Within HSE06 on r2SCAN geometries, S substituting for N at a c-type threading screw dislocation (TSD) in GaN (gallium nitride) [P63mc, hexagonal] (Burgers vector b = [0001], ξ ∥ [0001], most stable core structure found, defect spacing of 10.4 Å along the dislocation line) (remark: the same calculation in r2SCAN missed its lab check in Si) is found to have an Eb to the dislocation (q = +1, Eb > 0 attractive) of 1.84 eV.